Ni8Ru in #139 by r2SCAN => ωp 5.61 eV, rms Fermi velocity ⟨v_F²⟩^(1/2) 4.19 ×10⁵ m/s, interconnect figure of merit ρλ 8.16 ×10⁻¹⁶ Ω m², plasma frequency along the direction where it is lowest 5.50 eV, Drude plasma energy (maximum over directions) 5.66 eV, resistivity scaling figure of merit ρλ for the best axis 8.12 ×10⁻¹⁶ Ω m²
AgBi2O4 in #130 by r2SCAN => calculated electronic band gap 0.62 eV
ScRuRhGa in #216 by r2SCAN => Sc 3d orbital occupancy per atom 1.8, band center ε_3d − EF of occupied Sc states -2.28 eV, Ru 4d orbital occupancy per atom 7.5, band center ε_4d − EF of occupied Ru states -1.65 eV, Rh 4d orbital occupancy per atom 8.4, band center ε_4d − EF of occupied Rh states -2.37 eV
Ba2Pd6BiAs in #166 by r2SCAN => unscreened Drude plasma frequency ħω_p 2.72 eV, lowest bare plasma energy over all polarisations 2.19 eV, energy of the lowest plasmon mode 9.42 eV, solar-weighted absorptance of an optically thick sample 51 %, T_vis of a 10 nm film 30 %, hyperbolic bandwidth 0.00 eV
Ca2TeO5 in #15 by r²SCAN shifted to the HSE06 gap => static index of refraction (electronic only) 1.86, high-frequency dielectric constant 3.47, refractive index at 589 nm 1.89, long-wavelength birefringence 0.032, optical anisotropy Δn (589 nm) 0.031, Abbe value 41
Zr2Rh3Pt3 in #47 by r2SCAN => average imaginary part of the interband relative permittivity (800–2500 nm) 26
CsEuBi in P4/nmm by r²SCAN+rVV10 => shortest Eu–Bi bond length 3.32 Å, shortest Cs–Bi bond length 3.89 Å
KBiSn2Br8 in #10 by r²SCAN+rVV10 => electron effective mass mn* (density of states) 1.4 mₑ, effective conduction band density of states (300 K) 4.3e+19 per cm³, energy offset of the second conduction band from the first 0.22 eV, effective mass of holes 0.66 mₑ, valence-band density-of-states effective mass 0.65 mₑ, effective density of states for holes at room temperature 1.3e+19 per cm³
SrMg5Br12 in #12 by r²SCAN+SOC => r2SCAN band gap with spin-orbit coupling 4.89 eV
Cr3Al in #223 by r2SCAN => single-crystal elastic constant C11 180 GPa, single-crystal elastic constant C12 42.8 GPa, single-crystal elastic constant C44 70.9 GPa
PaHICl in #160 by r²SCAN+rVV10 => shortest Pa–H bond length 2.25 Å, shortest Pa–Cl bond length 2.91 Å, shortest H–I bond length 3.16 Å
RbTlCuBr6 in #1 by r²SCAN+U+rVV10 => atomic volume 32.9 Å3/atom
Sr3NiTc2O9 in #164 by r²SCAN+U => total magnetic moment per atom 0.00 μB per atom
VCoRu2 in #123 by r2SCAN => density of states at the Fermi energy 0.92 per eV per atom
TiNbGaC in #186 by r2SCAN => shear elastic modulus 116 GPa, elastic modulus 285 GPa, Poisson's ratio ν 0.23, calculated density 6.61 g/cm³, B 173 GPa, elastic anisotropy (universal index) 0.06
RbTlCoBr4 in P21/m by r²SCAN+U+rVV10 => zz component of the Co electric-field-gradient tensor in its principal axis system 1.04 ×10²¹ V/m², EFG asymmetry (Co) 0.48, magnitude of CQ(Co) 10.6 MHz, highest Co NQR frequency 2.21 MHz